Simulation summary

NH₂NH adsorbate on the Ir(111) slab with a pre-existing adlayer of 1.9 Cp rings/nm², A = 1.61 nm² by optB88-vdW//rev-vdW-DF2 (remark: the same calculation in rev-vdW-DF2 missed its lab check on clean surfaces; the layer has a lower arrangement that the search missed; the clean surface's cell may differ in width) -> adsorption energy relative to that on the clean surface (positive = destabilized) 0.44 eV
RhCl(PF₃)₂ on Si-precovered Rh(211) (4.5 Si/nm²), A = 1.78 nm² by optB88-vdW//rev-vdW-DF2 (remark: the same calculation in rev-vdW-DF2 missed its lab check on clean surfaces; a bond is so stretched that an adsorbate may be little more than its pieces; it may split as it lands; an adsorbed state may be short-lived) -> adsorption energy relative to that on the clean surface (positive = destabilized) 0.04 eV